Simulation summary

A Zn atom (neighbours O at 1.90, 1.96, 1.98 and 2.05 Å; nearest metal Zn at 3.07 Å; 2.46 Å from the defect) at interstitial H (charge +1; as a hydroxyl; nearest metals Zn at 2.5 Å, Zn at 2.5 Å, In at 2.8 Å, Zn at 3.4 Å and In at 3.5 Å) in reduced-density amorphous InGaZnO4 (ρ = 5.53 g cm⁻³) was studied in r2SCAN (remark: not checked against measurements; a learned potential made the glass; without the cell's charged background, about 0.2 eV higher per unit of positive charge; with the core hole its sign may differ), where its initial-state Zn 1s binding energy relative to the average for zinc in the defect-free film equals 0.01 eV and its initial-state Zn 1s core-level shift (CLS) from the same atom's binding energy in the pristine structure equals 0.58 eV.